First-principles data

Q: What does r²SCAN give for ThSbN (#129)?
A: The theoretical density is 9.50 g cm⁻³, the E_compound − E_competing phases is 415 meV/atom, the cohesive energy is 5.48 eV/atom and the DOS(EF) is 0.13 per eV per atom.